When Bi on Hf's site in amorphous HfO2 (mean over sites) is calculated with HSE06 (remark: this method failed its lab check; a learned potential made the glass), the U_eff = E(q+1) + E(q−1) − 2E(q) at q = 0 is -0.36 eV and the U_eff = E(q+1) + E(q−1) − 2E(q) at q = -1 is 3.39 eV.
When the point defect Pb_Al in Zr2Al2O7 glass (mean across sites) is calculated with HSE06 (remark: this method failed its lab check; a learned potential made the glass), the U_eff = E(q+1) + E(q−1) − 2E(q) at q = 0 is -0.78 eV.
We ran HSE06 on the point defect P_O in Si2N2O glass (mean across sites) (remark: this method failed its lab check in oxides; a learned potential made the glass) and found that its U_eff = E(q+1) + E(q−1) − 2E(q) at q = 0 is 0.41 eV.
We ran HSE06 on Pb on In's site in amorphous InGaZnO4 (mean over sites) (remark: this method failed its lab check; a learned potential made the glass) and found that its U_eff = E(q+1) + E(q−1) − 2E(q) at q = 0 is -0.35 eV.